| crystal | system | functional | remark | result |
|---|---|---|---|---|
| K adatom on suspended single-layer 1H-MoS₂ with a single Re_Mo substitution | - | r²SCAN+rVV10 | not checked against measurements | permeation barrier across the sheet, referenced to the landing site 10.38 eV |
| gaseous TaCl3⁻ | quartet, anion of: tantalum trichloride | ωB97X-D3(BJ) | a ground state's spin is unsure | Hirshfeld charge of the tantalum atom 0.07 e; Hirshfeld net atomic charge on each chlorine -0.36 e; net Hirshfeld spin population at the Ta site 2.66; Hirshfeld spin on each Cl 0.11 |